Computed values

crystal; symmetry; system; functional; remark; surface energy per unit area [J/m²]; experimental value
B2 CsCl; -; (110) facet, slab thickness = 5.8 Å; DFT (LDA); doubtful: it includes the strain energy of another functional's geometry; 0.27; -
ordered Ge0.25Si0.75O2; Immm, No. 71; (001) facet, slab thickness = 9.2 Å; DFT (PBE); -; 1.04; -
Cu5Ni; C2/m, No. 12; (010) facet, slab thickness = 11.3 Å; DFT (r2SCAN); doubtful: it includes the strain energy of another functional's geometry; 1.84; -
ZrTiSi4; Amm2; (010) surface, 5.4 Å film; DFT (PBEsol); -; 2.24; -
BiPd2Sb; P-6m2, No. 187; (11-20) facet, slab thickness = 4.2 Å; MACE-MPA-0 (machine-learned potential); -; 0.56; -
TiNbCu4; Amm2; (110) surface, 7.7 Å film; DFT (PBEsol); -; 2.18; -
GaAs; -; (110) facet, slab thickness = 10.2 Å; DFT (PBE); -; 0.57; surface energy 0.76 J/m² (single crystal, (110) face, double cantilever beam)
ordered CdS0.6Se0.2Te0.2; R3m, No. 160; (11-20) facet, slab thickness = 4.2 Å; DFT (PBE); doubtful: it includes the strain energy of another functional's geometry; 0.20; -